Formula & Symmetry & System & observed & Method & Remark & Conduction band minimum below the vacuum level [eV] \\
\hline
AlGaAsSb(11$\bar{2}$0) & P3m1, #156 & t$_{film}$ = 8.3 Å & - & DFT (r2SCAN) & - & 3.95 \\
tetradymite-type Sb$_2$SeTe$_2$ & - & 2D sheet, 1 monolayer & - & PBEsol+D3(BJ) & - & 4.26 \\
KH & Fm-3m & (110) surface, 7.9 Å film & - & hybrid DFT (HSE06) & - & 0.87 \\
AlGaP$_2$(11$\bar{2}$0) & P3m1, #156 & t$_{film}$ = 3.8 Å & - & HSE06@PBE & - & 3.48 \\
BaSrH$_4$(101) & P4/mmm, #123 & t$_{film}$ = 14.1 Å & - & DFT-PBE & - & 2.78 \\
ThTe$_2$I$_2$ & C2/m, #12 & 2D sheet, 1 monolayer & - & DFT-PBEsol & - & 4.05 \\
Si$_3$GeSn$_2$(11$\bar{2}$0) & P3m1, #156 & H-terminated 4.2 Å slab & - & DFT (LDA) & - & 3.06 \\
TiZrO$_4$(100) & I$\bar{4}$m2, #119 & t$_{film}$ = 3.9 Å & - & DFT-PBEsol & - & 3.77 \\
C(10$\bar{1}$1) & R$\bar{3}$, #148 & H-terminated 10.2 Å slab & - & DFT-PBE & - & 0.36 \\
In2SeS & P63mc & sheet, 1 layer & - & DFT (LDA) & doubtful & 4.67 \\
α-PbO2-type SnO$_2$(100) & - & t$_{film}$ = 7.1 Å & SnO2 (P42/mnm): electron affinity = 4.8 eV & DFT (r2SCAN) & - & 6.47 \\
GaIn$_2$SbAs$_2$(11$\bar{2}$0) & P3m1, #156 & t$_{film}$ = 8.8 Å & - & hybrid DFT (HSE06) & - & 3.80 \\
α-cristobalite SiO$_2$(100) & P4$_1$2$_1$2, #92 & t$_{film}$ = 5.1 Å & SiO2 (phase not stated): electron affinity = 0.9 eV & HSE06@PBE & - & 2.36 \\
ferroelectric orthorhombic HfO$_2$(100) & - & t$_{film}$ = 5.2 Å & HfO2 (phase not stated): electron affinity = 2.7 eV & HSEsol & - & 3.00 \\
SnSi5 & Imm2 & (010) surface, 17.8 Å film, hydrogen-capped & - & PW91 & - & 3.82 \\
Al$_5$P$_2$As$_3$(11$\bar{2}$0) & R3m, #160 & t$_{film}$ = 8.0 Å & - & hybrid DFT (HSE06) & - & 4.04 \\